First-principles data

the reaction MoH2Cp2* → MoH2(Cp)* + (Cp)* on Mo(110) precovered with 1.7 (Cp) per nm², 1.75 nm² cell | rev-vdW-DF2 (remark: this method missed its lab check on clean surfaces' barriers; an adsorbate's ring lies on the surface, and has nearly left its metal) | activation energy (Ea) relative to the adsorbed reactant state 0.30 eV
C (space group Fd-3m), Mo on C's site, charge +2, Mo relaxed off the site | r2SCAN + T-matrix (remark: not checked against measurements) | first (lowest) phonon-scattering resonance frequency, from phase shifts, whether sharp or broad 7.6 THz
alpha-Al2O3, Cl_O–Zr_Al complex, charge +1, spin 1/2, about C1 symmetry, nucleus: Cl with 3 Al at 2.13 to 2.27 Å and 1 Zr at 2.39 Å, part of the defect, 2.39 Å from the atom with the most spin | HSE06 | quadrupolar coupling constant CQ of chlorine-35 14.6 MHz | electric field gradient asymmetry parameter 0.80 | N↑ − N↓ in the atom's Voronoi cell 0.046 electrons | p-orbital spin population in the atom's PAW sphere -0.004 electrons | d-orbital spin population in the atom's PAW sphere 0.019 electrons
HfO2 (space group Pca21), Sc on Hf's site next to interstitial H, charge -1, spin 1/2, about C1 symmetry, nucleus: Hf with 7 O at 2.05 to 2.30 Å and 1 H at 2.32 Å, 2.32 Å from the atom with the most spin | r2SCAN on HSE06 geometries (remark: hardly checked against measurements for such a metal; this charge is never the stable one; the electron may be partly the host's own; the orbital term is left out, and may be large; the isotropic part lacks core polarization) | A_iso(¹⁷⁷Hf) -16.8 MHz | ¹⁷⁷Hf anisotropic hyperfine parameter b (A∥ = a + 2b) 2.46 MHz